First-principles data

compound  symmetry  system  functional  energy difference ΔE with respect to the unstrained lattice [meV per atom]  uniaxial tensile stress (negative in compression) [GPa]
Nb7Ni6  R-3m, #166  -2% uniaxial strain along [1-100]  PET-OMAD-S (machine-learned potential)  3.421  -3.882
AgAlGeS4  I-4, #82  +2% uniaxial strain along [001]  PET-OMAD-S+D3(BJ) (machine-learned potential)  0.843  0.645